DFT results

crystal; space group; case; functional; ionization potential (IP) [eV]
orthorhombic FeCsCl4(100) surface; Pnma, No. 62; top layer Cl, then Cs, from the bulk band edges; r2SCAN+U+rVV10; 7.09
hexagonal Li8SiO6(10-10) surface; P63cm, No. 185; top layer Li, then LiO, from the bulk band edges; HSE; 5.66
hexagonal SiP2O7(11-20) surface; P63/m, No. 176; top layer half a layer of O, then half a layer of O and O, from the bulk band edges; HSE; 11.76
chalcopyrite GaCuS2(110) surface; -; top layer GaCuS2, then GaCuS2, from the bulk band edges; HSE; 6.00
6H-A NiBa3Sb2O9(0001) surface; -; top layer half a layer of Ni, then BaO3, from the bulk band edges; r2SCAN+U; 5.47
Cs3NaPb4; Cmcm; (110) surface, ending in 2 Cs over Pb, from the bulk band edges; r²SCAN; 2.25
orthorhombic AlSr3Sb3(001) surface; Cmce, No. 64; top layer Sr, then 2 Sr, from the bulk band edges; r2SCAN+rVV10; 3.64
tetragonal ZnYAsO(102) surface; P4/nmm, No. 129; top layer ZnO, then As, from the bulk band edges; r²SCAN; 4.20
brownmillerite-type In2Sr2O5(010) surface; -; top layer half a layer of O, then O, from the bulk band edges; r²SCAN; 5.83
InSb2S4F; C2/m; (20-1) surface, ending in S over Sb, from the bulk band edges; HSE; 5.65
orthorhombic CuYCaSe3(010) surface; Cmcm, No. 63; top layer Ca, then 2 Se, from the bulk band edges; r²SCAN; 3.62
monoclinic SrBa5O6(010) surface; C2/m, No. 12; top layer Ba2O2, then BaSrO2, from the bulk band edges; HSE; 3.44
EuBi2O4Br; P4/mmm; (001) surface, ending in half a plane of Br over Bi, from the bulk band edges; r²SCAN; 6.84
As2SeS2; P21/c; (101) surface, ending in half a plane of As2S2 over AsSeS, from the bulk band edges; r2SCAN+rVV10; 5.60
triclinic CaAsO3(100) surface; P-1, No. 2; top layer 2 O, then O, from the bulk band edges; HSE; 7.01
FeSe2; Pa-3; (111) surface, ending in half a plane of Fe over Se, from the bulk band edges; HSE; 6.46